Calculated properties

amorphous In-Ga-Zn oxide (In:Ga:Zn = 2:1:1), O atom (bonded to 1 In and 2 Ga; 2.89 Å from the defect) at an O vacancy (charge +2; the missing O was bonded to 3 In and 1 Zn; nearest metals In at 2.2 Å, In at 2.2 Å, In at 2.4 Å, Zn at 2.9 Å and In at 3.6 Å) | DFT-r2SCAN (remark: such values missed their lab check; a learned potential made the glass; includes a lasting rearrangement of the glass) | ¹⁷O QCC (C_Q) 4.78 MHz | η (EFG) 0.15